First-principles data

GeTe2 (Fdd2, no. 43) / r²SCAN / atomic volume: 38.2 Å3/atom
ScAuIn5 (P4/mmm) / PET-OMAD-S (machine-learned potential) / compression modulus: 65 GPa
R-Nb2O5, uniaxially strained by -1% along [010] / GW (G0W0@r2SCAN) / computed lowest direct band-gap energy E_dir: 4.480 eV [measured: unstrained Nb2O5 (orthorhombic, Pbam): band gap = 3.5 eV]
SrAlF6 (Fm-3m) / WC (remark: without LO-TO splitting) / highest Γ-point phonon frequency: 586 1/cm
AsNaO4Zn (I-4, no. 82), uniaxially strained by -1% along [100] / r²SCAN / static relative permittivity: 6.5
MgO5Zn4 (I-4, no. 82) / mTASK / effective mass of electrons: 0.29 mₑ
BiCa2NbO6 (R-3, no. 148) / PBEsol (remark: doubtful) / effective mass of electrons: 0.89 mₑ
AgRu3Ti4 (Pmmm, no. 47) / PBEsol / atomic volume: 14.7 Å3/atom